Simulation summary

## GeS$_{2}$ in non-crystalline form, reaction S-S + NH3 → S-NH2 + H-S of one molecule with one S-S bond, at one 2.02 Å bond picked as typical, with the attacked S bonded to 1 S and 1 Ge, and the leaving S to 1 S and 1 Ge at an angle of 105° to the bond, at the transition state
r2SCAN+rVV10 results
remark: a learned potential made the glass; the highest of 2 saddles
imaginary wavenumber with the rest of the glass held still: 1045 cm-1
distance from the attacked S to the leaving S: 2.08 Å
distance from the attacked S to the molecule's N: 1.81 Å
distance from the molecule's N to the transferred H: 1.58 Å
distance from the leaving S to the transferred H: 1.50 Å

## HfAl$_{2}$O$_{5}$ in non-crystalline form, reaction Hf-O + NH3 → Hf-NH2 + H-O of one molecule with one Hf-O bond, at one 1.95 Å bond picked for a low transition state, with the attacked Hf bonded to 6 O, and the leaving O to 1 Al and 1 Hf at an angle of 161° to the bond, at the transition state
r2SCAN+rVV10 results
remark: a learned potential made the glass; other bonds change too; the attacked bond doesn't fully break
imaginary wavenumber with the rest of the glass held still: 333 cm-1
distance from the attacked Hf to the leaving O: 2.14 Å
distance from the attacked Hf to the molecule's N: 2.52 Å
distance from the molecule's N to the transferred H: 1.18 Å
distance from the leaving O to the transferred H: 1.32 Å